First-principles data

H2O adsorbed on hydroxylated monoclinic ZrO2(-111), with 4.5 bridging OH per nm², coverage 0.75 per nm², intact
functional: ωB97M-V//r²SCAN+rVV10
remark: not checked against measurements; a bond of the surface opens
electronic adsorption energy ΔE_ads, exothermic negative: -1.15 eV

O3 adsorbed on hydroxylated hexagonal La2O3(0001), with 10.0 OH per nm², coverage 0.83 per nm², intact
functional: rev-vdW-DF2//r²SCAN+rVV10
remark: not checked against measurements; one of several forms of this termination; the surface is metastable, as it has a lower form
electronic adsorption energy ΔE_ads, exothermic negative: -1.05 eV

HN(CH3)2 adsorbed on Si-terminated t-MoSi2(112)
functional: r²SCAN+rVV10//rev-vdW-DF2
remark: the same calculation in rev-vdW-DF2 missed its lab check
adsorbate binding energy (negative = attractive): -1.57 eV
formation energy relative to CH4(g), NH3(g) and H2(g): 0.54 eV

benzene adsorbed on hydroxylated α-Al2O3(0001), with 15.3 bridging OH per nm², coverage 0.73 per nm², intact
functional: r²SCAN+rVV10
remark: not checked against measurements
electronic adsorption energy ΔE_ads, exothermic negative: -0.48 eV

tBuCOOH adsorbed on amorphous SiO2 with 4.1 F per nm², coverage 0.69 per nm², intact
functional: rev-vdW-DF2//r²SCAN+rVV10
remark: not checked against measurements; one small patch, and a learned potential made the glass; the surface is metastable, as it has a lower form
electronic adsorption energy ΔE_ads, exothermic negative: -0.54 eV

RuO2 adsorbed on Ru(0001) precovered with 3.9 O per nm², 1.02 nm² cell
functional: optB88-vdW//rev-vdW-DF2
remark: the same calculation in rev-vdW-DF2 missed its lab check on clean surfaces; the layer rearranges into a higher form than its reference, and a lower one may exist
adsorbate binding energy (negative = attractive): -4.27 eV
adsorption energy relative to that on the clean surface (positive = destabilized): 0.68 eV

CF3COOH adsorbed on β-Si3N4(0001) carrying 6.0 F atoms and 6.0 NH groups per square nanometre, coverage 0.67 per nm², intact
functional: HSE06-D3//r²SCAN+rVV10
remark: not checked against measurements
electronic adsorption energy ΔE_ads, exothermic negative: -0.56 eV

HfCl4 adsorbed on a bare GaN(10-10) slab, coverage 1.01 per nm², intact
functional: ωB97M-V//r²SCAN+rVV10
remark: not checked against measurements
electronic adsorption energy ΔE_ads, exothermic negative: -4.16 eV

SiMe3Cl adsorbed on Si(100)-(2×1), with one Cl on each dimer atom, coverage 0.85 per nm², intact
functional: CCSD(T)-corrected RPA+rSE//r²SCAN+rVV10
remark: not checked against measurements
electronic adsorption energy ΔE_ads, exothermic negative: -0.29 eV

Zr(NMe2)4 adsorbed on fluorinated monoclinic HfO2(001), with 7.6 bridging F per nm², coverage 0.95 per nm², intact
functional: r²SCAN+rVV10
remark: not checked against measurements; one of several forms of this termination; the surface is metastable, as it has a lower form
electronic adsorption energy ΔE_ads, exothermic negative: -3.63 eV

ring-closed C(CH2CH3)CH2CH2CH2CH adsorbed on the silicon-terminated (111) face of CoSi2
functional: r²SCAN+rVV10//rev-vdW-DF2
remark: the same calculation in rev-vdW-DF2 missed its lab check
adsorbate binding energy (negative = attractive): -0.76 eV
formation energy relative to CH4(g) and H2(g): 5.90 eV

W(CO)6 adsorbed on TiN(111) whose next N layer is made up entirely of O, with one H per three O, attached to O, coverage 1.08 per nm², intact
functional: rev-vdW-DF2
remark: not checked against measurements; an idealized termination
electronic adsorption energy ΔE_ads, exothermic negative: -0.46 eV

AlCl3 on the bare titanium (0001) surface, coverage 0.84 per nm², intact
functional: rev-vdW-DF2
remark: the same calculation in r2SCAN+rVV10 missed its lab check; the program warned about an electronic state; may include a change of the slab's magnetic state; counts from the monomer, though the vapour can be largely dimers; at best metastable, as a reacted form is lower in r2SCAN+rVV10
electronic adsorption energy ΔE_ads, exothermic negative: -3.57 eV

NH3(ad) on an Ir(111) slab preloaded with 1.9 C5H4Et groups per nm², 1.61 nm² cell
functional: r²SCAN+rVV10//rev-vdW-DF2
remark: the same calculation in rev-vdW-DF2 missed its lab check on clean surfaces
adsorbate binding energy (negative = attractive): -1.06 eV

AlCl3 adsorbed on diamond(100)-(2×1), with one H on each dimer atom, coverage 0.99 per nm², intact
functional: HSE06-D3//r²SCAN+rVV10
remark: not checked against measurements; counts from the monomer, though the vapour can be largely dimers
electronic adsorption energy ΔE_ads, exothermic negative: -0.53 eV

MoOCl4 on Mo(110) with 10.7 preadsorbed NH per nm², 1.12 nm² cell
functional: rev-vdW-DF2
remark: this method missed its lab check on clean surfaces; the layer rearranges into a higher form than its reference, and a lower one may exist
adsorbate binding energy (negative = attractive): -3.39 eV

cyclo[CH(CH3)CH2CH2CH2CH2] adsorbed on Rh(211)
functional: rev-vdW-DF2
remark: this method missed its lab check
adsorbate binding energy (negative = attractive): -0.84 eV
formation energy relative to CH4(g) and H2(g): 3.16 eV

BH2OH adsorbed on W(110)
functional: RPBE//rev-vdW-DF2
remark: the same calculation in rev-vdW-DF2 missed its lab check
adsorbate binding energy (negative = attractive): -1.66 eV
formation energy relative to BH3(g), H2O(g) and H2(g): -2.97 eV

pyridine adsorbed on a free monolayer of MoS2, coverage 0.72 per nm², intact
functional: ωB97M-V//r²SCAN+rVV10
remark: not checked against measurements
electronic adsorption energy ΔE_ads, exothermic negative: -0.58 eV

SiH4/wurtzite ZnO(10-10) adsorption system, fluorinated surface with 11.9 fluorine atoms/nm², coverage 0.75 per nm², intact
functional: ωB97M-V//r²SCAN+rVV10
remark: not checked against measurements; the surface is metastable, as it has a lower form
electronic adsorption energy ΔE_ads, exothermic negative: -0.33 eV

Al(Me-amd)Cl2/NiAl(110) (Al/Ni termination), Me-amd: N,N'-dimethylacetamidinate
functional: optB88-vdW//rev-vdW-DF2
remark: the same calculation in rev-vdW-DF2 missed its lab check
adsorbate binding energy (negative = attractive): -1.66 eV
ΔEf (vs. Al(s), CH4(g), NH3(g), HCl(g), H2(g)): -1.07 eV

ClF3 adsorbed on bare amorphous InGaZnO4, coverage 0.86 per nm², intact
functional: RPBE-D3//r²SCAN+rVV10
remark: not checked against measurements; partly dissociated, with a bond stretched by over 18%; one small patch, and a learned potential made the glass; at best metastable, as a reacted form is lower in r2SCAN+rVV10
electronic adsorption energy ΔE_ads, exothermic negative: -0.93 eV

SiH2I2 adsorbed on the clean p(2×2) Si0.5Ge0.5(100) surface with buckled dimers, coverage 0.82 per nm², intact
functional: RPBE-D3//r²SCAN+rVV10
remark: the same calculation in r2SCAN+rVV10 missed its lab check; one random arrangement of the alloy; at best metastable, as a reacted form is lower in r2SCAN+rVV10
electronic adsorption energy ΔE_ads, exothermic negative: -0.66 eV

MeNH2 adsorbed on hydroxylated anatase TiO2(001), with 4.7 terminal OH per nm², coverage 0.78 per nm², intact
functional: RPA+rSE@PBEsol//r²SCAN+rVV10
remark: not checked against measurements; the real surface's reconstruction is left out; at best metastable, as a reacted form is lower in r2SCAN+rVV10
electronic adsorption energy ΔE_ads, exothermic negative: -1.13 eV